Calculated properties

Within PW91, Mg2LiNi3In2 (#115) is found to have a density of states at the Fermi level of 0.484 states/eV per atom.

Within PET-MAD-S 1.6+D3(BJ) (machine-learned potential), YInN2 (Cm) (+3.6% biaxial strain in the (010) plane, other dimensions held) is found to have an energy relative to the unstrained cell of 40.34 meV/atom and a mean in-plane stress, positive in tension of 12.23 GPa.

Within SevenNet-l3i5 (machine-learned potential), La2PtAlSn2 (#44) (+1.6% biaxial strain in the (001) plane) is found to have an energy relative to the unstrained cell of 2.899 meV/atom and a mean in-plane stress, positive in tension of 1.038 GPa.

A two-dimensional crystal of GeBi2Te4 was studied in GGA-PBE, where its calculated band gap equals 1.0 eV.

A two-dimensional crystal of KI (potassium iodide) was studied in r²SCAN, where its mean distance to the nearest neighbour equals 3.501 Å, its height between the outermost atoms equals 3.667 Å, its lattice constant a equals 4.947 Å and its mean distance from the K site to its 5 nearest neighbours equals 3.506 Å.

Within WC, AgCuPdGe (#216) is found to have a calculated band gap of 0.0 eV.

Within PBE+D3(BJ), wurtzite InN (P63mc) (-1.5% biaxial strain in the (10-10) plane) is found to have an energy relative to the unstrained cell of 4.789 meV/atom and a mean in-plane stress, positive in tension of -3.169 GPa.

A sheet of Tl2Se was studied in GGA-PBEsol, where its mean in-plane Young's modulus of the sheet equals 10.35 N/m.

AlBN2 (#156) (+2.4% uniaxial strain along [0001]) was studied in GGA-PBEsol, where its volume equals 8 Å³/atom.

Ta5W2C7 (#166) (-1% uniaxial strain along [1-100]) was studied in r²SCAN, where its volume equals 11 Å³/atom.

KLaTi2O6 (#38) (-2% biaxial strain in the (001) plane) was studied in PBEsol+U, where its calculated band gap equals 2.1 eV.

Within r2SCAN+D3(BJ), HfZr2S3Se3 (#156) (-3% uniaxial strain along [11-20]) is found to have a lattice constant a of 3.701 Å, a lattice constant c of 18.14 Å, a density of 5.458 g/cm³, a mean distance to the nearest neighbour of 2.578 Å, a shortest distance from Zr to its first shell of neighbours of 2.542 Å and a longest distance from Zr to its first shell of neighbours of 2.701 Å.

ordered Hf0.25Ti0.75Si (#11) was studied in r²SCAN, where its lattice constant a equals 6.614 Å, its lattice constant b equals 3.663 Å, its lattice constant c equals 10.13 Å, its density equals 5.880 g/cm³, its mean distance to the nearest neighbour equals 2.496 Å and its β of the conventional cell equals 90.51 °.

TiTaS4 (#187) was studied in PET-OMat-S (machine-learned potential) (remark: doubtful: it includes the strain energy of another functional's geometry), where its energy of formation equals -1.1 eV/atom.

Ti2CN (#166) (-1.6% uniaxial strain along [0001]) was studied in PET-MAD-S 1.6 (machine-learned potential), where its energy relative to the unstrained cell equals 2.940 meV/atom and its uniaxial stress, positive in tension equals -5.877 GPa.

Within SevenNet-l3i5 (machine-learned potential), CoFe (#187) (-0.5% biaxial strain in the (0001) plane) (remark: without LO-TO splitting) is found to have a top optical phonon of 288 cm-1.